Calculated properties

1. Cl-Ge(100)(2×1) with one Ge-Cl bond on each dimer atom, recoil ejection of Ge from the surface, Ge given momentum along the outward surface normal, 4 Ge-Ge bonds to the rest of the surface, Δz = 3.28 Å below the highest atom, 1.28 nm² cell, 0 K: r²SCAN molecular dynamics (remark: this method missed its lab check on differences between elements' cohesive energies; it probably has to squeeze past another atom; from the kinematics of one elastic head-on hit from behind, so not a sputtering threshold) kinematic minimum of the He ion energy for producing the threshold recoil 51.3 eV, kinematic minimum of the Ne ion energy for producing the threshold recoil 14.9 eV, kinematic minimum of the Ar ion energy for producing the threshold recoil 11.1 eV, kinematic minimum of the Kr ion energy for producing the threshold recoil 10.2 eV, kinematic minimum of the Xe ion energy for producing the threshold recoil 11.1 eV, min. e-beam energy for threshold recoil 266 keV
2. GaAs (110) bearing one OH on every topmost Ga atom and one H on every topmost As atom, recoil ejection of H from the surface, topmost H, bonded to 1 surface O atom, initial velocity along the outward normal, 1.35 nm² supercell, T = 0 K: r²SCAN molecular dynamics (remark: not checked against measurements; a weaker kick sends it skimming sideways, and might free it in the end; from the kinematics of one elastic head-on hit from behind, so not a sputtering threshold) kinematic minimum of the He ion energy for producing the threshold recoil 9.38 eV, kinematic minimum of the Ne ion energy for producing the threshold recoil 33.3 eV, kinematic minimum of the Ar ion energy for producing the threshold recoil 62.8 eV, kinematic minimum of the Kr ion energy for producing the threshold recoil 128 eV, kinematic minimum of the Xe ion energy for producing the threshold recoil 199 eV, min. e-beam energy for threshold recoil 2.76 keV
3. initially clean MgO(100) in which O is replaced by 2 F, 0.7 per square nanometre, recoil ejection of F from the surface, F atom 1.86 Å below the topmost atom, with 5 F-Mg bonds to the surface, recoil along the outward surface normal, 1.41 nm² cell, 0 K: r²SCAN molecular dynamics (remark: not checked against measurements; a weaker kick sends it skimming sideways, and might free it in the end; from the kinematics of one elastic head-on hit from behind, so not a sputtering threshold) kinematic minimum of the He ion energy for producing the threshold recoil 25.5 eV, kinematic minimum of the Ne ion energy for producing the threshold recoil 14.7 eV, kinematic minimum of the Ar ion energy for producing the threshold recoil 16.8 eV, kinematic minimum of the Kr ion energy for producing the threshold recoil 24.3 eV, kinematic minimum of the Xe ion energy for producing the threshold recoil 33.1 eV, min. e-beam energy for threshold recoil 114 keV
4. rearranged form of amorphous Al2O3 with OH, then modified (added HF: 0.9 per nm²), recoil ejection of F from the surface, kick along the outward normal to the F atom, which has 1 F-Al bond to the surface and lies 0.72 Å below the highest atom, 1.11 nm² cell at 0 K: r²SCAN molecular dynamics (remark: not checked against measurements; the fragment may still share charge with the slab where its flight was stopped; a learned potential made the glass; from the kinematics of one elastic head-on hit from behind, so not a sputtering threshold) kinematic minimum of the He ion energy for producing the threshold recoil 14.8 eV, kinematic minimum of the Ne ion energy for producing the threshold recoil 8.55 eV, kinematic minimum of the Ar ion energy for producing the threshold recoil 9.77 eV, kinematic minimum of the Kr ion energy for producing the threshold recoil 14.2 eV, kinematic minimum of the Xe ion energy for producing the threshold recoil 19.3 eV, min. e-beam energy for threshold recoil 69.2 keV